Simulation summary

formation of the [Pd(OH)3(H2O)]⁻ anion by H⁺ release from aqueous [Pd(OH)2(H2O)2] by PBE0-D3(BJ)/SMD//B3LYP-D4 with 12 explicit outer waters (remark: the same calculation in ωB97M-V/SMD missed its lab check; the method's mean absolute error on like measurements is 2.2 log units) -> dissociation constant (pKa, 25 °C) 6.9
ionization of [In(C2H3O2)(H2O)5]²⁺ in water to H⁺ and the conjugate base [In(C2H3O2)(OH)(H2O)4]⁺, ligand, in any protonation state: acetate by PBE0-D3(BJ)/SMD//B3LYP-D4 with no outer waters and a literature proton hydration energy (remark: the same calculation in ωB97M-V/SMD missed its lab check; the method's mean absolute error on like measurements is 4.1 log units) -> dissociation constant (pKa, 25 °C) 2.6
formation of the [Ni(C6H4O2)(OH)(H2O)3]⁻ anion by H⁺ release from aqueous [Ni(C6H4O2)(H2O)4], ligand, in any protonation state: catecholate by PBE0-D3(BJ)/SMD//B3LYP-D4 with 12 explicit outer waters (remark: the same calculation in ωB97M-V/SMD missed its lab check; the method's mean absolute error on like measurements is 2.2 log units) -> dissociation constant (pKa, 25 °C) 10.7
H⁺ release in aqueous medium ([Si(C2H4NO2)(OH)3] + H2O ⇄ [Si(C2H4NO2)(OH)4]⁻ + H⁺), ligand, in any protonation state: glycinate by r²SCAN-D4/SMD//B3LYP-D4 with 12 explicit outer waters (remark: the same calculation in ωB97M-V/SMD missed its lab check; the method's mean absolute error on like measurements is 2.6 log units) -> dissociation constant (pKa, 25 °C) 6.4
aqueous equilibrium [MoO2(C6H4O2)(OH)(H2O)]⁻ ⇌ [MoO3(C6H4O2)]²⁻ + H2O + H⁺, ligand, in any protonation state: catecholate by r²SCAN-D4/SMD//B3LYP-D4 with no outer waters and a literature proton hydration energy (remark: the same calculation in ωB97M-V/SMD missed its lab check; the method's mean absolute error on like measurements is 4.0 log units) -> dissociation constant (pKa, 25 °C) 8.3
the aqueous equilibrium [CoCl2(H2O)4]⁺ ⇌ [CoCl2(OH)(H2O)3] + H⁺ by PBE0-D3(BJ)/SMD//B3LYP-D4 with no outer waters and a literature proton hydration energy (remark: the same calculation in ωB97M-V/SMD missed its lab check; the method's mean absolute error on like measurements is 4.1 log units; a closed shell was kept, though an open one is lower) -> dissociation constant (pKa, 25 °C) 2.3
aqueous-phase conversion of [Te(OH)3(H2O)2]⁺ to [TeO(OH)2(H2O)] with release of H2O and H⁺ by r²SCAN-D4/SMD//B3LYP-D4 with no outer waters and a literature proton hydration energy (remark: the same calculation in ωB97M-V/SMD missed its lab check; the method's mean absolute error on like measurements is 4.0 log units) -> dissociation constant (pKa, 25 °C) 1.3
formation of the [TaF2(OH)4]⁻ anion by H⁺ release from aqueous [TaF2(OH)3(H2O)] by ωB97M-V/SMD//B3LYP-D4 with no outer waters and a literature proton hydration energy (remark: this method missed its lab check; the method's mean absolute error on like measurements is 4.1 log units) -> dissociation constant (pKa, 25 °C) 1.9, standard Gibbs free energy change for the reaction at 25 °C 11.0 kJ mol⁻¹